{"formula": "monoclinic HfO2", "sg": "P21/c", "case": "Mg on Hf's site, net spin 1 μB at charge +1 and 0 μB at charge 0", "xc": "r²SCAN", "remark": "the same atoms are lower as another defect; such values missed their lab check", "effective phonon energy (charge +1, along the +1/0 configuration coordinate) [meV]": 24, "relaxation energy (charge 0, from the geometry of charge +1) [eV]": 1.12, "Huang Rhys factor (charge 0, from the geometry of charge +1)": 31, "effective phonon energy (charge 0, along the +1/0 configuration coordinate) [meV]": 30, "emission width at 0 K (electron capture at charge +1) [eV]": 0.56}